Calculated properties

the gas-phase silylation YCl3 + SiH2Cl2 → Y(SiHCl2)Cl2 + HCl | collision-limit rate theory on CCSD(T)//ωB97X-D3(BJ) (remark: not checked against measurements; no saddle was found, and the real rate may be far lower; a species has a lower isomer; an atom bridges the metal and another atom in the product) | upper-bound log₁₀[k$_{∞}$(100 °C)/(cm³ molec⁻¹ s⁻¹)] -31.3 | upper-bound log₁₀[k$_{∞}$(200 °C)/(cm³ molec⁻¹ s⁻¹)] -26.7 | upper-bound log₁₀[k$_{∞}$(300 °C)/(cm³ molec⁻¹ s⁻¹)] -23.7 | upper-bound log₁₀[k$_{∞}$(400 °C)/(cm³ molec⁻¹ s⁻¹)] -21.6
the gas-phase protolysis MoH(O)2I + H2 → MoH2(O)2 + HI | collision-limit rate theory on PW6B95-D3(BJ)//ωB97X-D3(BJ) (remark: the same calculation in ωB97M-V missed its lab check on rates; no saddle was found, and the real rate may be far lower) | upper-bound log₁₀[k$_{∞}$(100 °C)/(cm³ molec⁻¹ s⁻¹)] -28.6 | upper-bound log₁₀[k$_{∞}$(200 °C)/(cm³ molec⁻¹ s⁻¹)] -24.4 | upper-bound log₁₀[k$_{∞}$(300 °C)/(cm³ molec⁻¹ s⁻¹)] -21.6 | upper-bound log₁₀[k$_{∞}$(400 °C)/(cm³ molec⁻¹ s⁻¹)] -19.7
gas-phase insertion reaction of SiHCl with TaF$_{5}$ giving Ta(SiHClF)F$_{4}$ | collision theory for hard spheres 5 Å across (remark: not checked against measurements; no saddle was found, and the real rate may be far lower; may be far slower at low pressure) | upper-bound log₁₀[k$_{∞}$(100 °C)/(cm³ molec⁻¹ s⁻¹)] -9.5 | upper-bound log₁₀[k$_{∞}$(200 °C)/(cm³ molec⁻¹ s⁻¹)] -9.5 | upper-bound log₁₀[k$_{∞}$(300 °C)/(cm³ molec⁻¹ s⁻¹)] -9.4 | upper-bound log₁₀[k$_{∞}$(400 °C)/(cm³ molec⁻¹ s⁻¹)] -9.4
gas-phase abstraction Ru(CH2CHCHCH2)(PhEt) + Br → Ru(cyclo[C(CH$_{2}$CH$_{2}$)CHCHCHCHCH])(CH$_{2}$CHCHCH$_{2}$) + HBr, PhEt: ethylbenzene | collision-limit rate theory on PBE0-D3(BJ)//ωB97X-D3(BJ) (remark: not checked against measurements; no saddle was found, and the real rate may be far lower; the pair may be trapped as a complex) | upper-bound log₁₀[k$_{∞}$(100 °C)/(cm³ molec⁻¹ s⁻¹)] -15.1 | upper-bound log₁₀[k$_{∞}$(200 °C)/(cm³ molec⁻¹ s⁻¹)] -13.5 | upper-bound log₁₀[k$_{∞}$(300 °C)/(cm³ molec⁻¹ s⁻¹)] -12.4 | upper-bound log₁₀[k$_{∞}$(400 °C)/(cm³ molec⁻¹ s⁻¹)] -11.6